Simulation summary

r2SCAN gives WAs (P63mc, #186) a formation energy of 0.5 eV per atom. PBE predicts that ZnSiN2 (R3m, #160) (-1.6% biaxial strain in the (0001) plane) has a strain normal to the (0001) plane of 0.782 %. PBEsol gives scheelite-type HfGeO4 a calculated band gap of 4.2 eV. revPBE predicts that Ni2Co3AgAl6 (P-3m1, #164) has a density of states within about 0.4 eV of the Fermi level of 0.618 states/eV per atom. PBE predicts that BaCu (P63/mmc, #194) (+3.6% biaxial strain in the (11-20) plane) has a calculated band gap of 0.0 eV. PBEsol predicts that Y2GaInN4 (I-4m2, #119) has a mean electron effective mass of 0.21 electron masses. PBEsol predicts that Ti2GaSeS2 (C2, #5) (-1.2% uniaxial strain along [010]) has a density of states within about 0.2 eV of the Fermi level of 0.651 states/eV per atom, an energy relative to the unstrained cell of 0.683 meV/atom and a uniaxial stress, positive in tension of -1.070 GPa. MACE-MPA-0+D3(BJ) (machine-learned potential) gives ScBiO2S (I4mm, #107) a formation energy of -2.1 eV per atom.